Task: estimate the r2SCAN+rVV10 result for Fm3̄m Cu(100) covered by Pca2₁ HfO₂(100) (remark: an idealized interface; this method failed its lab check).
Answer: inverse interfacial capacitance density in the static limit 0.7 m²/F and excess equivalent oxide thickness Δteq with ions relaxed in the field 0.2 Å

Q: What does r2SCAN+rVV10 give for Im3̄m W(111) covered by Fd3̄m C(111) (remark: an idealized interface; this method failed its lab check)?
A: The inverse interfacial capacitance density in the static limit is -5.3 m²/F and the excess equivalent oxide thickness Δteq with ions relaxed in the field is -1.8 Å.

Task: estimate the r2SCAN+rVV10 result for P42/mnm MgF2(101) on Fm-3m Rh(111) (remark: an idealized interface; this method failed its lab check).
Answer: inverse interfacial capacitance density in the static limit -2.4 m²/F and excess equivalent oxide thickness Δteq with ions relaxed in the field -0.8 Å

Q: What does r2SCAN+rVV10 give for Pnma SrRuO₃(100) covered by Fm3̄m CaF₂(110) (remark: an idealized interface; this method failed its lab check)?
A: The inverse interfacial capacitance density in the static limit is 3.4 m²/F and the excess equivalent oxide thickness Δteq with ions relaxed in the field is 1.2 Å.

Task: estimate the r2SCAN+rVV10 result for C2/c Y2SiO5(11-1) on P63/mmc Ru(10-11) (remark: an idealized interface; this method failed its lab check).
Answer: inverse interfacial capacitance density in the static limit -0.3 m²/F and excess equivalent oxide thickness Δteq with ions relaxed in the field -0.1 Å

Q: What does r2SCAN+rVV10 give for Fm3̄m Pt(111) covered by Aea2 Si₂CN₄(100) (remark: an idealized interface; this method failed its lab check)?
A: The inverse interfacial capacitance density in the static limit is -2.0 m²/F and the excess equivalent oxide thickness Δteq with ions relaxed in the field is -0.7 Å.

Q: What does r2SCAN+rVV10 give for I4/mmm WSi₂(110) covered by P4/nmm LaOF(101) (remark: an idealized interface; this method failed its lab check)?
A: The inverse interfacial capacitance density in the static limit is -0.1 m²/F and the excess equivalent oxide thickness Δteq with ions relaxed in the field is 0.0 Å.

Q: What does r2SCAN+rVV10 give for P63/mmc BN(0001) on Fm-3m Ni(111) (remark: an idealized interface; this method failed its lab check)?
A: The inverse interfacial capacitance density in the static limit is -6.2 m²/F and the excess equivalent oxide thickness Δteq with ions relaxed in the field is -2.1 Å.

Task: estimate the r2SCAN+rVV10 result for P4₂/mnm MoO₂(001) covered by P4₂/nmc HfO₂(001) (distorted by relaxation) (remark: an idealized interface; this method failed its lab check).
Answer: inverse interfacial capacitance density in the static limit 2.6 m²/F and excess equivalent oxide thickness Δteq with ions relaxed in the field 0.9 Å

Q: What does r2SCAN+rVV10 give for Im3̄m Mo(110) covered by Pnma CaZrO₃(100) (remark: an idealized interface; this method failed its lab check)?
A: The inverse interfacial capacitance density in the static limit is -0.7 m²/F and the excess equivalent oxide thickness Δteq with ions relaxed in the field is -0.2 Å.

Q: What does r2SCAN+rVV10 give for Fm3̄m Ir(100) covered by P4/nmm LaOCl(001) (remark: an idealized interface; this method failed its lab check)?
A: The inverse interfacial capacitance density in the static limit is -0.5 m²/F and the excess equivalent oxide thickness Δteq with ions relaxed in the field is -0.2 Å.

Task: estimate the r2SCAN+rVV10 result for P63/mmc BN(0001) on Fm-3m TiC(100) (remark: an idealized interface; this method failed its lab check).
Answer: inverse interfacial capacitance density in the static limit 3.0 m²/F and excess equivalent oxide thickness Δteq with ions relaxed in the field 1.0 Å

Task: estimate the r2SCAN+rVV10 result for Pm3̄m RuAl(110) covered by P4₁2₁2 SiO₂(001) (remark: an idealized interface; this method failed its lab check).
Answer: inverse interfacial capacitance density in the static limit -1.8 m²/F and excess equivalent oxide thickness Δteq with ions relaxed in the field -0.6 Å

Q: What does r2SCAN+rVV10 give for Im3̄m Fe(100) covered by P4/nmm LaOCl(001) (remark: an idealized interface; this method failed its lab check)?
A: The inverse interfacial capacitance density in the static limit is 0.1 m²/F and the excess equivalent oxide thickness Δteq with ions relaxed in the field is 0.0 Å.

Q: What does r2SCAN+rVV10 give for Fm3̄m Rh(100) covered by Pmc2₁ ScAlN₂(010) (remark: an idealized interface; this method failed its lab check)?
A: The inverse interfacial capacitance density in the static limit is -0.7 m²/F and the excess equivalent oxide thickness Δteq with ions relaxed in the field is -0.2 Å.

Q: What does r2SCAN+rVV10 give for Fm3̄m Au(110) covered by R3̄c AlF₃(112̄0) (remark: an idealized interface; this method failed its lab check)?
A: The inverse interfacial capacitance density in the static limit is -13.8 m²/F and the excess equivalent oxide thickness Δteq with ions relaxed in the field is -4.8 Å.